* SnAuCaLi [F-43m]: linear response in PBEsol electron-phonon coupling λ 0.14
* RuOsSi2 [Fm-3m]: linear response in PBEsol electron-phonon coupling λ 0.16
* rutile IrO2: linear response in PBEsol electron-phonon coupling λ 0.16
* La2NCl [R-3m]: linear response in PBEsol electron-phonon coupling λ 0.17
* Ag2Th [P6/mmm]: linear response in PBEsol electron-phonon coupling λ 0.28
* LaBi3 [Pm-3m]: linear response in PBEsol electron-phonon coupling λ 0.82
* MgZn2-type Au2K: linear response in PBEsol electron-phonon coupling λ 0.31
* testibiopalladite (PdSbTe): linear response in PBEsol electron-phonon coupling λ 0.35